Compound	Space group	Case	Functional	Remark	Result
α′-Ag3In	Pm-3m	Rh substituting for Ag, 1 in 24	DFT-r2SCAN	-	lattice constant a 4.173 Å; mean distance from the doped site to its 12 nearest neighbours 2.915 Å; change in volume per atom -0.826 %
Mg3Zr	P63/mmc	-	DFT-r2SCAN	-	lattice constant a 6.333 Å; lattice constant c 5.021 Å
Co<sub>2</sub>CuAl<sub>3</sub>	P4/mmm, tetragonal	-	DFT-r2SCAN	-	lattice constant a 2.824 Å; lattice constant c 8.866 Å
Au<sub>6</sub>Ag<sub>2</sub>Zn<sub>3</sub>	C2/m, monoclinic	platinum on the silver site, substitution level 1/6	DFT-r2SCAN	doubtful: the k-mesh, or the interpolation on it, may be too coarse	lattice constant a 9.551 Å; lattice constant b 3.658 Å; lattice constant c 10.81 Å
GdFeO3-type YTiO<sub>3</sub>	-	sulfur on the oxygen site (4-fold site), substitution level 1/24	DFT-r2SCAN	-	lattice constant a 5.655 Å; lattice constant b 7.825 Å; lattice constant c 5.372 Å; mean distance from the doped site to its 4 nearest neighbours 2.444 Å; change in volume per atom 3.338 %
CaGe2O5	P-1	Re substituting for Ca, 1 in 4	DFT-r2SCAN	-	lattice constant a 5.387 Å; lattice constant b 5.537 Å; lattice constant c 6.949 Å; mean distance from the doped site to its 8 nearest neighbours 2.495 Å; change in volume per atom -0.423 %
TaNb<sub>4</sub>VC<sub>3</sub>	P1, triclinic	-	DFT-r2SCAN	-	lattice constant a 3.111 Å; lattice constant b 4.912 Å; lattice constant c 8.126 Å
La<sub>2</sub>PdAl<sub>6</sub>	P-3m1, trigonal	-	DFT-r2SCAN	-	lattice constant a 6.056 Å; lattice constant c 5.873 Å; density 4.862 g/cm³; mean distance to the nearest neighbour 2.723 Å; shortest distance between two atoms 2.594 Å
SnHg3S4	P-43m	-	DFT-r2SCAN	-	lattice constant a 6.060 Å; density 6.333 g/cm³; mean distance to the nearest neighbour 2.606 Å; mean distance from Hg to its 4 nearest neighbours 2.587 Å
Bi<sub>2</sub>S<sub>2</sub>Se	Immm, orthorhombic	-	DFT-HSE06	-	lattice constant a 4.095 Å; lattice constant b 5.530 Å; lattice constant c 13.24 Å; density 6.215 g/cm³; mean distance to the nearest neighbour 2.814 Å; shortest distance between two atoms 2.784 Å
Cd<sub>5</sub>HgS<sub>3</sub>Te<sub>3</sub>	Cm, monoclinic	-	DFT-r2SCAN	-	lattice constant a 16.31 Å; lattice constant b 4.417 Å; lattice constant c 10.44 Å; density 5.696 g/cm³; mean distance to the nearest neighbour 2.629 Å; β of the conventional cell 105.7 °
In<sub>8</sub>P<sub>4</sub>As<sub>3</sub>Sb	Cm, monoclinic	-	DFT-r2SCAN	-	lattice constant a 28.12 Å; lattice constant b 4.286 Å; lattice constant c 7.427 Å